Simulation summary

| Formula | Space group | Case | Theory | γ_surf [J/m^2] |
|---|---|---|---|---|
| DyAgSb₂ | P4/nmm, No. 129 | (100) face, 4.3 Å slab | PBEsol | 0.85 |